DFT results

compound	case	theory	remark	isotropic ¹³C hyperfine coupling constant [MHz]	axial component b of the carbon-13 hyperfine tensor (A∥ = a + 2b) [MHz]	Voronoi spin population of the atom [electrons]	integrated s spin density inside the atomic PAW sphere [electrons]	atomic p spin population ρp (PAW sphere) [electrons]
4H-SiC	complex of vanadium on the Si site and B on the C site, 4H polytype, charge -1, spin 1/2, on the quasi-cubic site of C and the quasi-cubic site of Si, about Cs symmetry, nucleus: C with 3 Si at 1.85 to 1.87 Å and 1 V at 1.97 Å, 1.97 Å from the atom with the most spin	HSE06	a mean over unlike nuclei or directions; sensitive to the k-mesh	-19.3	-0.89	-0.012	-0.003	-0.018
diamond (C)	Mg-vacancy complex (VC–MgC), charge -3, spin 1/2, about Ci symmetry, nucleus: C with 4 C at 1.53 to 1.55 Å, 2.42 Å from the atom with the most spin, mean of 2 alike	HSE06	-	10.4	1.90	0.013	0.002	0.009